PBE0-D3(BJ) on r²SCAN+rVV10 geometries gives the reaction Si-C + HF → Si-F + H-C of one molecule with one Si-C bond in hydrogenated amorphous SiCN with 39 atomic percent hydrogen (simulated as Si<sub>36</sub>N<sub>22</sub>C<sub>28</sub>H<sub>54</sub>) (one typical bond, r(Si–C) = 1.91 Å, CN(attacked Si) = 1 N + 3 C, CN(leaving C) = 4 Si, θ at C = 99°, 102°, 108° relative to the bond) (remark: the glass is a bond-switching model) a calculated band gap at Γ of the host cell before the molecule is added of 5.46 eV, a calculated E<sub>g</sub> (supercell, Γ, pre-reaction complex) of 5.48 eV, a calculated E<sub>g</sub> (Γ point, TS) of 5.31 eV and a calculated HOMO–LUMO gap of the product cell at Γ of 5.49 eV.

PBE0-D3(BJ) on r²SCAN+rVV10 geometries gives the reaction Si-CH3 + HCl → Si-Cl + CH4 of one molecule with one Si-CH3 bond in organosilicate glass (SiCOH) with CH3/Si = 2/3 (Si<sub>27</sub>C<sub>18</sub>O<sub>45</sub>H<sub>54</sub> model) (for one representative 1.85 Å Si–C bond, attacked Si coordinated by 3 O and 1 C, leaving C by 3 H and 1 Si, at 108°, 112° and 113° to the breaking bond) (remark: the glass is a bond-switching model) a calculated band gap at Γ of the host cell before the molecule is added of 7.91 eV, a calculated E<sub>g</sub> (supercell, Γ, pre-reaction complex) of 7.94 eV, a calculated E<sub>g</sub> (Γ point, TS) of 5.68 eV and a calculated HOMO–LUMO gap of the product cell at Γ of 7.91 eV.